Simulation summary

crystal & space group & system & method & calculated lowest direct band-gap energy E_dir [eV] & experiment \\
\hline
In2Al5P2As5 & R3m & on the lattice of Ga2Al5P2As5 & LAK & 1.794 & - \\
NaAu3S2 & C2/m & at 1.5 GPa & HSE06@PBE & 1.876 & - \\
Pb3SnTi2O9 & Pmm2 & - & DFT-HSE06 & 3.237 & - \\
GaAlAs2 & P3m1 & on the lattice of GaAlP2 & HSE06@PBE & 2.156 & - \\
GaN & P63/mmc & - & PBE0@PBE & 3.124 & GaN (2H, P63mc): band gap = 3.4 eV \\
LuAgV4O12 & P-1 & +1% biaxial strain in the (001) plane, other dimensions held & r2SCAN+D3(BJ) & 1.704 & - \\
BiSbSeTe2 & - & two-dimensional crystal & WC & 1.008 & - \\
BaSrHf2O6 & P4/mmm & - & DFT (LDA) & 3.762 & - \\